When a surface Ir atom (bonded to 9 Ir, and to C of the adsorbate; 0.2 Å above the adsorbate-free surface's top heavy atom; one of 2 alike) beside intact adsorbed benzotriazole on clean (111) surface of iridium (surface coverage 0.98 nm⁻²) is calculated with r2SCAN ΔSCF on r2SCAN+rVV10 geometries (remark: its lab check passed, but had no case like this), the Fermi-referenced Ir 4f7/2 XPS binding energy calibrated to a single measured peak is 60.41 eV, the Ir 4f7/2 core-level shift with respect to the substrate line is -0.40 eV, the initial-state contribution to the Ir 4f7/2 core-level shift relative to the substrate peak is -0.50 eV and the core-hole screening contribution to the Ir 4f7/2 BE shift relative to the substrate signal is 0.10 eV.